First-principles data

- C16H10HgN4O2 (P-1, triclinic): r2SCAN+rVV10 E_f -0.06 eV atom⁻¹
- Nb2Co4P3 (P-62m): r2SCAN average Bader charge of Nb 1.42 e, average Bader charge of Co -0.06 e, average Bader charge of P -0.87 e
- Sc4RhGa12 (Im-3m, cubic): r2SCAN ħω_p (intraband, unscreened) 4.00 eV, first (lowest) plasmon energy 14.73 eV, plasmonic quality factor −ε1/ε2 at 633 nm 0.12, solar absorptance αs (opaque) 36 %, fraction of daylight transmitted by a 10-nm-thick film 21 %, mean imaginary part of the interband dielectric function from 800 to 2500 nm 56
- YZn11Ge (C2/m, monoclinic): r2SCAN maximum ρλ over the transport axes 18.1 ×10⁻¹⁶ Ω m²